HSE06 run on Y2Sc2InN5 (space group C2/m), (1 0 0) surface plane, film thickness 19.2 Å finished: CBM depth below vacuum = 2.86 eV
PBEsol run on SrLaGaO4 (space group I4mm), Pb atom occupying a Ga lattice site (Pb(Ga)), 1 in every 5 substituted finished: ΔE_sub = 4.92 eV
PBE run on monteponite (CdO), (0 0 1) surface plane, film thickness 4.8 Å finished: average nearest-neighbor distance = 2.369 Å, film thickness measured between the outermost atomic centers = 2.394 Å, separation of the closest pair of atoms = 2.369 Å
HSE06 run on PdP2 (space group C2/c), (0 0 1) surface plane, film thickness 5.0 Å finished: calculated VBM–CBM gap = 0.00 eV; vs experiment: bulk PdP2 (C2/c): band gap 0.65 eV
PBE0@PBE run on rutile HfO2 finished: calculated VBM–CBM gap = 6.58 eV; vs experiment: HfO2 (amorphous): band gap 5.7 eV (electron energy loss spectroscopy)
LAK run on CaGaGeH (space group P3m1), (11-20) surface plane, film thickness 8.3 Å finished: CBM depth below vacuum = 3.49 eV
r2SCAN run on PtPdGeSi (space group P21/m), (001) surface, 6.1 Å film (remark: doubtful) finished: DOS near E_F (about ±0.2 eV) = 0.419 states/eV per atom
MACE-MPA-0+D3(BJ) (machine-learned potential) run on Ga4Te3S (space group P1), Fe atom occupying a Ga lattice site (Fe(Ga)) (site 4 of 4), 1 in every 16 substituted finished: ΔE_sub = 1.78 eV